First-principles data

Within r2SCAN, a V_O+2F defect near the interface of Al2O3 on GaAs(001) with an Ga-terminated surface (0.1 Å into the amorphous Al2O3 from interface 1, the upper cation-terminated (001) face of GaAs against Al2O3) (remark: one site in one model; shallow levels aren't counted) is found to have a defect charge q stable over the whole GaAs bandgap of 0.00 e. a near-interface H interstitial at HfO2 on GaAs(110) (5.4 Å into the amorphous HfO2 from interface 1, the upper (110) face of GaAs against HfO2, bonded to 1 O at charge +1, bonded to 2 Hf at charge -1) was studied in r2SCAN (remark: one site in one model; shallow levels aren't counted), where its defect charge q stable over the whole GaAs bandgap equals -1 e.